* Ca4SeSF4 (space group #65): RPA@r2SCAN mixing energy relative to Ca2SeF2 and Ca2SF2 in the I4/mmm structure 1.994 meV per atom